Computed values

Formula & Space group & Case & Method & ω at 50% κph accumulation (100 nm grains) [cm⁻¹] & ω at 90% κph accumulation (100 nm grains) [cm⁻¹] \\
\hline
Cu₂Cr₃GeS₈ & R3̄m & at 300 K & r²SCAN & 72 & 161 \\
K₂SiAs₂ & Ibam & at 300 K & r2SCAN+rVV10 & 49 & 215 \\